Calculated properties

| compound | symmetry | case | method | remark | result |
|---|---|---|---|---|---|
| ZnTe | F-43m | +1.2% shear strain between [110] and [001] | HSE06 hybrid DFT | - | mean distance to the closest neighbouring atom 2.656 angstrom; shortest Te nearest-neighbour distance 2.656 angstrom; longest Te–neighbour distance in the first coordination sphere 2.667 angstrom |
| Al5Pt2Ta | I4/mmm | at the lattice parameters of TaNi2Al5 | r2SCAN meta-GGA | - | mean distance to the closest neighbouring atom 2.564 angstrom; mean distance d_avg of the 12 nearest atoms from the Pt site 2.649 angstrom |
| SnBePSb | Cc | at the lattice parameters of BeSnPAs | r2SCAN meta-GGA | - | mean distance to the closest neighbouring atom 2.252 angstrom; mean distance d_avg of the 2 nearest atoms from the Sb site 2.362 angstrom |
| gold trichloride | P2_1/c | +4.5% shear, axes [001] and [010] | r²SCAN+D3(BJ) | - | mean distance to the closest neighbouring atom 2.283 angstrom; shortest Au nearest-neighbour distance 2.255 angstrom; longest Au–neighbour distance in the first coordination sphere 2.358 angstrom |
| Co2LiSbSe4 | I-42m | -1.5% equibiaxial strain in (001), other strain components zero | r2SCAN meta-GGA | - | mean distance to the closest neighbouring atom 2.344 angstrom; shortest Sb nearest-neighbour distance 2.690 angstrom; longest Sb–neighbour distance in the first coordination sphere 2.690 angstrom |
| BiCu2 | P6_3/mmc | at the lattice parameters of Cu2In | r2SCAN meta-GGA | - | mean distance to the closest neighbouring atom 2.582 angstrom; mean distance d_avg of the 11 nearest atoms from the Bi site 2.744 angstrom |
| RhNiCu3Al5 | P4mm | +2% biaxial strain in the (100) plane, other dimensions held | r2SCAN meta-GGA | - | mean distance to the closest neighbouring atom 2.569 angstrom; shortest Al nearest-neighbour distance 2.508 angstrom; longest Al–neighbour distance in the first coordination sphere 3.031 angstrom |
| Sr2Ca2Sb2S | I4/mmm | on the lattice of Sr2Ca2Sb2Se | HSE06 hybrid DFT | - | mean distance to the closest neighbouring atom 2.962 angstrom; mean distance d_avg of the 4 nearest atoms from the S site 2.662 angstrom |
| ordered Hf0.5Zr0.5Si2C3 | Cm | +2% equibiaxial strain in (001), other strain components zero | HSE06 hybrid DFT | - | mean distance to the closest neighbouring atom 1.952 angstrom; shortest Hf nearest-neighbour distance 2.132 angstrom; longest Hf–neighbour distance in the first coordination sphere 2.224 angstrom |
| MnFeNi6 | P4/mmm | +3.6% shear strain between [110] and [001] | DFT (PBEsol) | - | mean distance to the closest neighbouring atom 2.434 angstrom; shortest Ni nearest-neighbour distance 2.420 angstrom; longest Ni–neighbour distance in the first coordination sphere 2.537 angstrom |
| digallium pentatelluride | I4/m | ε = +3% along [100], all other strain components zero | HSE06 hybrid DFT | - | mean distance to the closest neighbouring atom 2.700 angstrom; shortest Te nearest-neighbour distance 2.647 angstrom; longest Te–neighbour distance in the first coordination sphere 3.034 angstrom |
| Sc2TiZnN | P4/mmm | -4.5% uniaxial strain along [001], other dimensions held | r2SCAN meta-GGA | - | mean distance to the closest neighbouring atom 2.254 angstrom; shortest Ti nearest-neighbour distance 1.977 angstrom; longest Ti–neighbour distance in the first coordination sphere 1.977 angstrom |
| FeC6Ge2N6 | P-3 | under 2 GPa | r²SCAN+rVV10 | - | mean distance to the closest neighbouring atom 1.326 angstrom; shortest Fe nearest-neighbour distance 1.859 angstrom; longest Fe–neighbour distance in the first coordination sphere 1.859 angstrom |
| VUC2 | Pnma | ε = +2.25% along [001], all other strain components zero | r2SCAN meta-GGA | - | mean distance to the closest neighbouring atom 2.163 angstrom; shortest C nearest-neighbour distance 2.068 angstrom; longest C–neighbour distance in the first coordination sphere 2.462 angstrom |
| Cu6Se | R-3m | at the lattice parameters of Pd6Se | r2SCAN meta-GGA | - | mean distance to the closest neighbouring atom 2.422 angstrom; mean distance d_avg of the 14 nearest atoms from the Cu site 2.894 angstrom |
| In4BaAs2 | R-3m | on the lattice of Li4BaAs2 | r2SCAN meta-GGA | - | mean distance to the closest neighbouring atom 2.749 angstrom; mean distance between the In site and its first-shell neighbors 2.947 angstrom |
| CsCd4N2As | P4/mmm | on the lattice of CsZn4N2As | r2SCAN meta-GGA | - | mean distance to the closest neighbouring atom 2.422 angstrom; mean distance d_avg of the 2 nearest atoms from the Cd site 2.245 angstrom |
| Au5Sn | R32 | +3% shear strain between [0001] and [1-100] | r2SCAN meta-GGA | - | mean distance to the closest neighbouring atom 2.911 angstrom; shortest Sn nearest-neighbour distance 2.938 angstrom; longest Sn–neighbour distance in the first coordination sphere 3.012 angstrom |
| Pt6Zr2B | Fm-3m | at the lattice parameters of V2Pt6B | r2SCAN meta-GGA | - | mean distance to the closest neighbouring atom 2.265 angstrom; mean distance d_avg of the 12 nearest atoms from the Zr site 2.855 angstrom |
| RbCs3OI2 | Immm | +2% equibiaxial strain in (001), other strain components zero | HSE06 hybrid DFT | - | mean distance to the closest neighbouring atom 3.158 angstrom; shortest Rb nearest-neighbour distance 2.925 angstrom; longest Rb–neighbour distance in the first coordination sphere 2.925 angstrom |
| BiNdSbO4Br | I4/mmm | at the lattice parameters of NdBiSbO4I | DFT (PBEsol) | - | mean distance to the closest neighbouring atom 2.365 angstrom; mean distance d_avg of the 20 nearest atoms from the Br site 3.703 angstrom |
| PdRhP | P4/nmm | at the lattice parameters of RhPdAs | r2SCAN meta-GGA | - | mean distance to the closest neighbouring atom 2.319 angstrom; mean distance d_avg of the 5 nearest atoms from the P site 2.359 angstrom |
| antiperovskite AlYb3C | - | - | r2SCAN meta-GGA | doubtful: two programs disagree under PBEsol | mean distance to the closest neighbouring atom 2.685 angstrom; length of lattice vector a 4.959 angstrom; mean distance d_avg of the 12 nearest atoms from the Al site 3.506 angstrom |
| Pd2Ni3Co | P3m1 | at the lattice parameters of CoNi3Cu2 | DFT (PBEsol) | - | mean distance to the closest neighbouring atom 2.393 angstrom; mean distance d_avg of the 12 nearest atoms from the Pd site 2.546 angstrom |